Computed values

crystal & system & functional & remark & mean initial-state Zn 1s binding-energy shift (of the 19 bonded to 4 O, relative to the mean of all) [eV] & mean initial-state Zn 1s binding-energy shift (of the 5 bonded to 5 O, relative to the mean of all) [eV] \\
\hline
amorphous In-Zn-O with In:Zn = 2:1 & 24 Zn atoms, pristine, quenched model 8 & r2SCAN meta-GGA & not checked against measurements; a learned potential made the glass & 0.08 & -0.29 \\